First-principles data

NbPt2Al (space group Fm-3m), in the unit cell of NbRu2Al
functional: DFT (LDA)
average DOS within approximately ±0.2 eV of the Fermi level: 0.755 states/eV per atom
average vF: 4.681 10⁵ m/s

Li2ZnTi3O8 (space group P213), +1.6% biaxial strain in the (001) plane
functional: DFT (r2SCAN)
remark: without LO-TO splitting
ω_max(Γ): 727 cm-1

Cs2CaClI3 (space group Immm)
functional: DFT (r2SCAN)
bulk modulus: 14 GPa

HfN (space group P63/mmc), -0.75% uniaxial strain along [0001]
functional: r2SCAN+rVV10
remark: doubtful
average vF: 5.159 10⁵ m/s

YCuAlGa (space group Cmc2_1)
functional: AM05
average DOS within approximately ±0.2 eV of the Fermi level: 0.424 states/eV per atom

Zn5In2S8 (space group I-4m2), -0.8% uniaxial deformation along [110]
functional: hybrid DFT (HSE06)
mean transverse normal strain: 0.332 %

wolframite-type manganese molybdate, in the unit cell of MgMoO4
functional: hybrid DFT (HSE06)
photon energy at which the absorption coefficient reaches 10 μm⁻¹: 1.920 eV
R(589 nm): 35.22 %
n at 589 nm: 3.681
extinction coefficient at 589 nm: 0.904
n at 193 nm: 2.168
extinction coefficient at 193 nm: 1.372
lab value: unstrained MnMoO4 (C2/m): refractive index = 2.11 (mean index, strongly birefringent)

HfPd2O6 (space group P-31m)
functional: vdW-DF
bulk modulus: 181 GPa